Computed values

DFT (LDA) run on rhombohedral ScCrAs2 (space group R-3m, rhombohedral) finished: net moment = 0.67 μB/atom
DFT-r2SCAN run on MgYSn2 (space group I-42m), neutral Mg interstitial, 32-atom cell, from the pure elements finished: defect formation energy = 1.12 eV